According to HSE06 on r²SCAN geometries, an O atom (bonded to 4 In; 3.41 Å from the defect) at an O vacancy (charge 0; the missing O was bonded to 3 In and 1 Zn; nearest metals In at 1.5 Å, Zn at 1.8 Å, In at 2.3 Å, In at 2.9 Å and Zn at 3.3 Å) in amorphous 5:1:6 indium-gallium-zinc oxide (remark: such values missed their lab check; a learned potential made the glass) has a ¹⁷O quadrupole coupling constant (C_Q) of -1.72 MHz. According to LAK, hexagonal Nb5Ge3 (at the r2SCAN equilibrium geometry) has a ⟨v_F⟩ of 2.85 ×10⁵ m/s. At the rev-vdW-DF2//r²SCAN+rVV10 level, the etch step (*Si)SiF3 → *SiF + SiF2(g) (SiF2 leaving; once the site has reacted with 2 F2) on Si(110), with one F on each top Si atom (1.25 nm² cell) (remark: r2SCAN+rVV10 missed its lab check on desorption; may include the relief of strain in an etched pit) shows a rxn energy (to sep. products) of 0.78 eV and an energy required to desorb the volatile reaction product of 0.13 eV. At the HSE06 on r²SCAN geometries level, an O atom (bonded to 3 Ga; 3.47 Å from the defect) at interstitial H (charge -1; as a hydroxyl; nearest metals Ga at 2.4 Å, Zn at 2.6 Å, In at 2.9 Å, Zn at 3.0 Å and Zn at 3.0 Å) in amorphous 1:3:2 indium-gallium-zinc oxide (remark: such values missed their lab check; a learned potential made the glass; metals trap two of the electrons, and in HSE06 such forms are almost never as stable as charge +1; includes a lasting rearrangement of the glass) shows a ¹⁷O quadrupole coupling constant (C_Q) of 6.19 MHz. At the HSE06-D3(BJ)//r²SCAN+rVV10 level, MoO2Cl2 adsorbed on a full inhibitor layer of benzenethiol (bound by PhSH + NH2* → C6H5S* + NH3; 3.4 per nm²) on amorphous Si3N4 with 4.3 NH2 and 4.3 NH per 100 Å² of surface (1.16 nm² surface unit cell) (remark: not checked against measurements; one patch of a glass that a learned potential made; the slab has a lower form) shows a molecular ΔE_ads (negative for binding) of -0.80 eV. According to PBEsol, Sb-doped Cu Σ5 (310)[001] symmetric tilt grain boundary (fcc) (one solute per 0.81 nm² of boundary area) (remark: only its sign in r2SCAN was checked against measurements) has a solute-induced change in the work of separation per solute atom in the Rice-Wang model, lowest-energy site on either fracture surface (negative = embrittling) of -1.14 eV. According to r²SCAN-D4//ωB97X-D3(BJ), the gas-phase dissociative ionization e⁻ + MoCp(NH2)2 → Mo(NH2)2 + Cp⁺ + 2 e⁻ (remark: not checked against measurements; a ground state's spin is unsure) has a thermodynamic energy threshold E_thr at 0 K of 11.44 eV. At the r²SCAN+rVV10 level, the reaction O-H* + AlMe2Cl → O-AlMeCl* + CH4 (first ligand exchange) on hydroxylated (0001) surface of α-Al2O3 with a bridging OH density of 15.3 nm⁻² (surface cell area 1.37 nm²) (remark: not checked against measurements) shows an E_ads of the unreacted molecule (negative = bound) of -2.02 eV, an overall reaction energy, from separated reactants to separated products of -2.63 eV, a reaction energy from separated reactants to separated products, best site found of -3.07 eV, an E(adsorbed products) − E(separated reactants), before desorption of -2.85 eV and an energy needed to release the adsorbed product into the gas phase of 0.22 eV. According to r²SCAN+rVV10, the 180° domain wall on the (11-20) plane in wurtzite ZnO (armchair domain wall between opposite polarities, +5% biaxial strain transverse to the polar axis) (remark: not checked against measurements; small changes of the gap are unreliable) has a calculated bandgap energy (of a single domain, on the supercell's k-mesh) of 1.25 eV, a calculated bandgap energy (with the walls, on the supercell's k-mesh) of 1.25 eV, a valence band maximum relative to that of a single domain of 0.01 eV and a CBM relative to the single-domain CBM of 0.01 eV. According to r2SCAN, an extra Bi atom in organosilicate low-k glass (SiCOH) with one methyl group bonded to each Si (q = 0, cell-to-cell mean) (remark: not checked against measurements; the glass is a bond-switching model) has an activation barrier for moving 10 Å from the ground-state site of 1.49 eV. According to ωB97M-V//ωB97X-D3(BJ), the gas-phase Br-loss channel [CFBr2]⁺ → [CFBr]⁺ + Br (remark: not checked against measurements) has a dissociation energy D_0 of 3.72 eV. According to PBEsol ΔSCF on r²SCAN geometries, a carbon-for-oxygen substitution (CO) in m-HfO2 (charge +4, on the O site with 3 Hf at 2.04 to 2.14 Å, atom: C with 2 O at 1.31 to 1.33 Å and 2 Hf at 2.38 to 2.62 Å, part of the defect) (remark: such values missed their lab check; less sure, as charge may have moved towards the hole) has a C 1s core-level binding energy shift relative to interstitial C in charge state +4 of -2.91 eV. According to HSE06 on r²SCAN geometries, an O atom (bonded to 4 In at 2.07 to 2.38 Å) in amorphous In-Ga-Zn oxide (In:Ga:Zn = 4:1:1) (defect-free, quenched sample 4) (remark: such values missed their lab check; a learned potential made the glass) has a ¹⁷O quadrupole coupling constant (C_Q) of -3.07 MHz. At the optB88-vdW//rev-vdW-DF2 level, the W(CH3)3/W(110) adsorption system (remark: the same calculation in rev-vdW-DF2 missed its lab check) shows a reaction energy of formation from solid tungsten, gaseous CH4 and gaseous H2 of 1.53 eV. According to binary-encounter-Bethe (BEB) theory on Hartree-Fock orbitals with an ωB97M-V threshold, gaseous GaF(OH)2 (name: fluorodihydroxogallium) (remark: not checked against measurements) has a k_ion (Maxwellian electrons, k_BT = 2 eV) of 3.6e-17 m³/s, a k_ion (Maxwellian electrons, k_BT = 3 eV) of 4.7e-16 m³/s, a k_ion (Maxwellian electrons, k_BT = 5 eV) of 4.5e-15 m³/s and a k_ion (Maxwellian electrons, k_BT = 10 eV) of 3.2e-14 m³/s. At the rev-vdW-DF2//r²SCAN+rVV10 level, the etch step *MoOF + *F → MoOF2(g) (the Mo is an adatom, and takes F from the terrace) on Mo(110) with 8.0 F/nm² on the terrace (surface unit cell of 1.12 nm²) (remark: not checked against measurements; other bonds change too) shows an E_rxn to the adsorbed product state of 0.49 eV. According to r²SCAN + T-matrix and Boltzmann transport, C on O's site in beta-Ga2O3 in C2/m (threefold (two tetrahedral Ga neighbors) O site, neutral, C relaxed off the site, 1e20 defects/cm³, averaged over directions) (remark: this method missed its lab check) has a lattice contribution to the thermal conductivity at 200 K of 26.5 W/m-K, a lattice contribution to the thermal conductivity at 400 K of 12.3 W/m-K and a lattice contribution to the thermal conductivity at 600 K of 8.13 W/m-K. According to B2GP-PLYP-D3(BJ)//ωB97X-D3(BJ), the gas-phase ion-pair formation e⁻ + TiCl3(OiPr) → TiCl3⁻ + OiPr⁺ (rearranged) + e⁻ (remark: not checked against measurements) has a thermodynamic energy threshold E_thr at 0 K of 8.04 eV. At the ωB97M-V//r²SCAN+rVV10 level, the reaction SiHCl3(g) → SiHCl2* + Cl* (dissociative adsorption; SiHCl2 goes to the Ge atom and Cl to the Si atom) at the two atoms of one dimer (bare Si and bare Ge) on Si(001)-(2×1) with all other surface sites capped by H (surface cell area 2.36 nm²) (remark: r2SCAN+rVV10 missed its lab check on barriers) shows a surface reaction barrier from the adsorbed reactant, E_act of 0.28 eV, an energy of the transition state above the separated reactants of -0.25 eV, an energy barrier of the reverse step of 2.11 eV and a maximum uphill energy along the reaction pathway, from any state to any later one of 0.28 eV. According to optB88-vdW//r²SCAN+rVV10, bis(ethylcyclopentadienyl)ruthenium adsorbed on a full inhibitor layer of acetylacetone (enol) (bound by Hacac + OH* → C5H7O2* + H2O; 2.8 per nm²) on wz-CoO(0001) with 5.7 bridging OH nm⁻², as a model of the native oxide on cobalt (1.40 nm² surface unit cell) (remark: not checked against measurements; this method nearly closes the oxide's gap) has a molecular ΔE_ads (negative for binding) of -1.01 eV. At the PBE0-D3(BJ) level, gaseous Ga(dmap) (dmap: 1-dimethylamino-2-propoxo) shows an electric dipole moment of 4.00 D, a HOMO energy, E_HOMO of -5.91 eV, a calculated HOMO–LUMO gap of 5.27 eV, a zero-point vibrational correction of 450.9 kJ mol⁻¹, a standard molar entropy at 298 K of 415 J/(mol K) and a wavenumber of the strongest IR-active mode in the harmonic approximation of 2997 cm^-1. According to transition-state theory on r²SCAN+rVV10, HfCl4 adsorbed on a full inhibitor layer of bis(dimethylamino)dimethylsilane (bound by SiMe2(NMe2)2 + H* → SiC4H12N* + C2H7N; 1.4 per nm²) on Cu2O(100) with 5.6 bridging OH/nm² (model of native copper oxide) (1.43 nm² surface unit cell) (remark: not checked against measurements; with estimated vibrations) has an Arrhenius activation energy of molecular desorption at 250 °C of 1.79 eV, a log10(ν_des / s⁻¹) for desorption of the intact molecule at 250 °C of 17.5, a 150 °C rate constant for desorption as the intact molecule, as log10(k/s⁻¹) of -3.7, a 250 °C rate constant for desorption as the intact molecule, as log10(k/s⁻¹) of 0.3 and a 350 °C rate constant for desorption as the intact molecule, as log10(k/s⁻¹) of 3.1. At the r²SCAN-D4//PBE0-D3(BJ) level, the gas-phase reaction Cu(dmae)2 → Cu(dmae) + dmae (dmae: 2-dimethylaminoethoxo) (remark: not checked against measurements) shows a bond dissociation energy at 298 K (as an enthalpy) of 359.2 kJ mol⁻¹. According to harmonic transition-state theory on r²SCAN+rVV10//rev-vdW-DF2, the reaction Ti(N(CH3)2)2(Cp)* → Ti(N(CH3)2)(Cp)* + N(CH3)2* on Si-terminated C49-TiSi2(021) (axes a < c < b) (remark: the same calculation in rev-vdW-DF2 missed its lab check on barriers; the saddle has no imaginary mode on a rigid slab) has a log10 of the forward rate coefficient in s⁻¹ at 200 °C of 10.5, a log10 of the forward rate coefficient in s⁻¹ at 300 °C of 10.8, a log10 of the forward rate coefficient in s⁻¹ at 400 °C of 11.1 and a log₁₀(k_−1/s⁻¹), reverse step, per site with θ = 1 for each reacting adsorbate, T = 300 °C of 3.1. According to scalar-relativistic MP2, a pair of neutral O and Ne atoms in vacuum (lowest electronic state found, relative to the separated-atom limit) (remark: not checked against measurements) has a potential energy of interaction with the atoms 0.7 Å apart of 65.60 eV, a potential energy of interaction with the atoms 0.8 Å apart of 37.66 eV, a potential energy of interaction with the atoms 0.9 Å apart of 22.51 eV, a potential energy of interaction with the atoms 1 Å apart of 14.12 eV, a potential energy of interaction with the atoms 1.1 Å apart of 9.347 eV and a potential energy of interaction with the atoms 1.2 Å apart of 6.579 eV. At the ωB97M-V//ωB97X-D3(BJ) level, the gas-phase dissociation AlH2(OMe)⁻ → AlH2 + OCH3⁻ (remark: not checked against measurements) shows a dissociation energy D_0 of 3.50 eV. At the PBE0-D3(BJ) level, the gas-phase reaction AlH2(OiPr) → AlH2(OH) + propene (remark: not checked against measurements) shows a ΔH_rxn at 298 K of 65.8 kJ mol⁻¹ and a reaction entropy change at 298 K, 1 bar of 167 J/(mol K). According to r²SCAN+rVV10, a free-standing (100) film of 2 cation layers cut from non-polar orthorhombic (Pbcn) Hf0.5Zr0.5O2 (indexed on a 4.9 × 5.7 × 5.2 Å cell, Hf and Zr in alternate planes, bare) (remark: not checked against measurements; the film left that phase as it relaxed, and what it became depends on the search) has a layer-resolved ECoN averaged over both slab faces, cation layer 1 from the surface of 5.0. At the LAK on r²SCAN geometries level, an O atom (bonded to 1 Ga and 2 Zn; 3.63 Å from the defect) at an O vacancy (charge +2; the missing O was bonded to 1 In and 3 Zn; nearest metals In at 2.0 Å, Zn at 2.4 Å, Zn at 2.4 Å, Zn at 2.5 Å and Zn at 3.1 Å) in amorphous 1:1:4 indium-gallium-zinc oxide (remark: such values missed their lab check; a learned potential made the glass) shows a ¹⁷O quadrupole coupling constant (C_Q) of 4.32 MHz. According to rev-vdW-DF2, the O3/Pt(111) adsorption system (remark: this method missed its lab check) has an energy of adsorption (negative = exothermic) of -1.86 eV and a formation energy relative to H2O(g) and H2(g) of 6.73 eV. According to r²SCAN+rVV10, wurtzite-structure Al0.67Sc0.33N with 16.7% of its cation sites occupied by Y (stress-free, Al24Sc16Y8N48 SQS supercell, one configuration) has a cell volume divided by the number of cation sites of 25.12 Å³, a c/a ratio of 1.471 and an average internal parameter u of 0.4089. According to ωB97M-V//ωB97X-D3(BJ), the gas-phase dissociation CrO2Me2⁻ → CrO2Me + CH3⁻ (remark: not checked against measurements; unsure, as CCSD(T) disagrees; the double hybrid and the other functionals disagree) has a dissociation energy D_0 of 4.96 eV.